r²SCAN ΔSCF on r²SCAN+rVV10 geometries run on clean In0.5Ga0.5As(110) surface, Hf atom (bonded to 4 Cl, and to As of the surface) of intact adsorbed HfCl4, coverage 0.69 per nm² (remark: not checked against measurements; the alloy is an ordered stand-in; less sure for a transition metal in a compound) finished: initial-state part of the Hf 4f7/2 shift (relative to Hf bonded to 4 Cl in gaseous HfCl4) = -0.14 eV